HfAg4Au4 (Cm) | vdW-DF2 (remark: doubtful: it includes the strain energy of another functional's geometry) | excess enthalpy over a mechanical mixture of I4/mmm HfAu$_{8}$ and I4/mmm HfAg$_{8}$: -66.37 meV atom⁻¹
LiFeO$_{3}$ (No. 52), (100) surface plane, 4.8 Å thin film | r2SCAN+rVV10 (remark: not the ground state) | VBM depth below vacuum: 7.05 eV